{"compound": "gas-phase ion-pair formation e⁻ + Hf(OMe)4(NCMe) → Hf(OMe)4⁻ + MeCN⁺ + e⁻", "system": "NCMe: acetonitrile", "method": "r²SCAN-D4//ωB97X-D3(BJ)", "remark": "not checked against measurements", "thermodynamic threshold (T = 0 K) [eV]": 12.61}
{"compound": "the gas-phase ion-pair formation e⁻ + SnF4(NMe3) → SnF3(NMe3)⁺ + F⁻ + e⁻", "method": "B2GP-PLYP-D3(BJ)//ωB97X-D3(BJ)", "remark": "not checked against measurements", "thermodynamic threshold (T = 0 K) [eV]": 8.58}
{"compound": "gas-phase dissociative electron attachment e⁻ + Y(vinyl)Cl2 → Y(vinyl)Cl⁻ (rearranged) + Cl", "method": "r²SCAN-D4//ωB97X-D3(BJ)", "remark": "not checked against measurements", "thermodynamic threshold (T = 0 K) [eV]": 4.64}
{"compound": "gas-phase ion-pair formation e⁻ + triaz → (CH3)2CHNNN⁻ + iPr⁺ + e⁻", "system": "parent molecule: the neutral radical of the 1,3-diisopropyltriazenido ligand", "method": "B2GP-PLYP-D3(BJ)//ωB97X-D3(BJ)", "remark": "not checked against measurements", "thermodynamic threshold (T = 0 K) [eV]": 7.75}
{"compound": "gas-phase dissociative electron attachment e⁻ + PMe2(OtBu) → PMe(OtBu)⁻ + CH3", "method": "r²SCAN-D4//ωB97X-D3(BJ)", "remark": "not checked against measurements", "thermodynamic threshold (T = 0 K) [eV]": 2.36}
{"compound": "ion-pair production in the gas phase (e + AlF3 → AlF2⁺ + F⁻ + e)", "method": "r²SCAN-D4//ωB97X-D3(BJ)", "remark": "not checked against measurements", "thermodynamic threshold (T = 0 K) [eV]": 12.00}
{"compound": "gas-phase dissociative ionization e⁻ + Al(vinyl)2 → Al(vinyl)⁺ + C2H3 + 2 e⁻", "method": "B2GP-PLYP-D3(BJ)//ωB97X-D3(BJ)", "remark": "not checked against measurements", "thermodynamic threshold (T = 0 K) [eV]": 10.02}
{"compound": "dissociative attachment process e + SO2I2 → O + SOI2⁻ in the gas phase", "method": "CCSD(T)//ωB97X-D3(BJ)", "remark": "not checked against measurements", "thermodynamic threshold (T = 0 K) [eV]": 1.20}
{"compound": "gas-phase dissociative ionization e⁻ + MoCp(allyl) → Mo(allyl) + Cp⁺ + 2 e⁻", "method": "PBE0-D3(BJ)//ωB97X-D3(BJ)", "remark": "not checked against measurements; a ground state's spin is unsure", "thermodynamic threshold (T = 0 K) [eV]": 12.34}
{"compound": "gas-phase dissociative ionization e⁻ + SiH3(Me-amd) → SiH3 + Me-amd⁺ (rearranged) + 2 e⁻", "system": "Me-amd: N,N'-dimethylacetamidinato", "method": "PBE0-D3(BJ)//ωB97X-D3(BJ)", "remark": "not checked against measurements", "thermodynamic threshold (T = 0 K) [eV]": 11.92}
{"compound": "gas-phase electron-impact dissociative ionization GeHI2 + e⁻ → I⁺ + GeHI + 2e⁻", "method": "CCSD(T)//ωB97X-D3(BJ)", "remark": "not checked against measurements", "thermodynamic threshold (T = 0 K) [eV]": 11.60}
{"compound": "ion-pair production in the gas phase (e + IrHF3 → IrHF2⁺ + F⁻ + e)", "method": "PBE0-D3(BJ)//ωB97X-D3(BJ)", "remark": "not checked against measurements", "thermodynamic threshold (T = 0 K) [eV]": 9.87}
{"compound": "dissociative attachment process e + IrCl(CO)3 → Cl + Ir(CO)3⁻ in the gas phase", "method": "CCSD(T)//ωB97X-D3(BJ)", "remark": "not checked against measurements", "thermodynamic threshold (T = 0 K) [eV]": 1.41}
{"compound": "ionizing electron–AgCl(N2) collision in the gas phase that yields the AgCl cation, a neutral N2 fragment and 2 free electrons", "method": "B2GP-PLYP-D3(BJ)//ωB97X-D3(BJ)", "remark": "not checked against measurements", "thermodynamic threshold (T = 0 K) [eV]": 10.43}
{"compound": "F-atom loss on electron ionization of gaseous WF4(NH2) (products: WF3(NH2)⁺ + F + 2 e⁻)", "method": "r²SCAN-D4//ωB97X-D3(BJ)", "remark": "not checked against measurements", "thermodynamic threshold (T = 0 K) [eV]": 13.07}
{"compound": "gas-phase dissociative ionization e⁻ + WF5(OSiMe3) → WF5 + OSiMe3⁺ (rearranged) + 2 e⁻", "method": "ωB97M-V//ωB97X-D3(BJ)", "remark": "not checked against measurements", "thermodynamic threshold (T = 0 K) [eV]": 10.50}
{"compound": "gas-phase ion-pair formation e⁻ + Mn(MeCp)(CO)2 → Mn(CO)2⁺ + MeCp⁻ + e⁻", "method": "r²SCAN-D4//ωB97X-D3(BJ)", "remark": "not checked against measurements; a ground state's spin is unsure", "thermodynamic threshold (T = 0 K) [eV]": 9.18}
{"compound": "gas-phase dissociative ionization e⁻ + ZnMe(GeH3) → ZnMe + GeH3⁺ + 2 e⁻", "method": "ωB97M-V//ωB97X-D3(BJ)", "remark": "not checked against measurements", "thermodynamic threshold (T = 0 K) [eV]": 10.80}
{"compound": "ionizing electron–FeH(CO)4 collision in the gas phase that yields the FeH(CO)3 cation, a neutral CO fragment and 2 free electrons", "method": "PBE0-D3(BJ)//ωB97X-D3(BJ)", "remark": "not checked against measurements", "thermodynamic threshold (T = 0 K) [eV]": 9.15}
{"compound": "gas-phase electron-impact dissociative ionization SeHI + e⁻ → H⁺ + SeI + 2e⁻", "method": "r²SCAN-D4//ωB97X-D3(BJ)", "remark": "not checked against measurements", "thermodynamic threshold (T = 0 K) [eV]": 16.45}
{"compound": "gas-phase ion-pair formation e⁻ + Hf(NMe2)3(OH) → Hf(NMe2)2(OH)⁺ + NMe2⁻ + e⁻", "method": "B2GP-PLYP-D3(BJ)//ωB97X-D3(BJ)", "remark": "not checked against measurements", "thermodynamic threshold (T = 0 K) [eV]": 9.22}
{"compound": "gas-phase dissociative electron attachment e⁻ + InMe2(NEt2) → InMe(NEt2)⁻ + CH3", "method": "ωB97M-V//ωB97X-D3(BJ)", "remark": "not checked against measurements", "thermodynamic threshold (T = 0 K) [eV]": 1.14}
{"compound": "gas-phase dissociative ionization e⁻ + IrCp(CNMe) → IrCp + CNMe⁺ + 2 e⁻", "system": "CNMe: methyl isocyanide", "method": "r²SCAN-D4//ωB97X-D3(BJ)", "remark": "not checked against measurements; a ground state's spin is unsure", "thermodynamic threshold (T = 0 K) [eV]": 14.30}
{"compound": "gas-phase ion-pair formation e⁻ + HfCl4(PMe3) → HfCl3(PMe3)⁺ + Cl⁻ + e⁻", "method": "PBE0-D3(BJ)//ωB97X-D3(BJ)", "remark": "not checked against measurements", "thermodynamic threshold (T = 0 K) [eV]": 6.98}